First-principles data

[r2SCAN with HSE06 band edges] Au5Sn on 4H-SiC(000-1) (remark: this method failed its lab check): electron barrier = 1.05 eV, hole barrier = 2.09 eV
[r2SCAN+rVV10 with HSE06 band edges] Ta(111)/1L-phosphorene (remark: the sheet didn't stay whole; this method failed a lab check: a barrier's change between two contacts, against spectra): electron barrier = 0.954 eV, hole barrier = 0.563 eV
[r2SCAN+rVV10 with HSE06 band edges] cubic TiIr3(110) contact on half-Heusler ThNiSn(110) (remark: this method failed a lab check: a barrier's change between two metals on one substrate): electron barrier = 0.06 eV, hole barrier = 0.17 eV
[r²SCAN] oxygen interstitial at the Er3Si5(11-21)/Si(001) interface, impurity sheet density 0.42×10¹⁴ cm⁻² (remark: an idealized interface; this method failed its lab check): segregation energy (from the interior of Si) = -1.86 eV, segregation energy (from the interior of Er3Si5) = -0.88 eV, shift of the electron barrier (doped less clean) = -0.06 eV
[r2SCAN+rVV10] NiAl(110) in contact with LaOCl(001) (matlockite type) (remark: this method failed a lab check: a work of adhesion's change between two substrates): work of separation = 0.29 J/m², work of adhesion (at most twice the metal's surface energy) = 0.29 J/m², contact angle = 149 degrees
[r2SCAN with HSE06 band edges] Hf5Si3 on Si(001), with segregated B (remark: this method failed its lab check): electron barrier = 0.26 eV, hole barrier = 0.85 eV
[r2SCAN+rVV10] P42/nmc HfO2(001) on Fm-3m Ni(100) (remark: an idealized interface; this method failed its lab check): inverse interface capacitance with relaxed ions = 1.1 m²/F, added equivalent oxide thickness with relaxed ions = 0.4 Å
[HSE06] interstitial F at the type-A NiSi2(111)/Si(111) interface, impurity sheet density 1.95×10¹⁴ cm⁻² (remark: another sort of site lies lower; a nearly equal site gives another shift; this method puts another site lower; a lone dopant may differ; an idealized interface; the same calculation in r2SCAN failed its lab check): segregation energy (from the interior of Si) = -0.39 eV, segregation energy (from the interior of NiSi2) = -1.56 eV, partition energy (inside NiSi2 less inside Si) = 1.17 eV, shift of the electron barrier (doped less clean) = 0.01 eV